Computed values

Q: What does r2SCAN give for an Y dopant on a vanadium site in tetragonal zircon BiVO4 (1-in-6 replacement)?
A: The a-axis lattice constant is 7.219 Å, the unit-cell edge length c is 6.654 Å, the average distance from the dopant site to its 4 nearest neighbors is 2.120 Å and the per-atom volume change ΔV/V_0 is 0.924 %.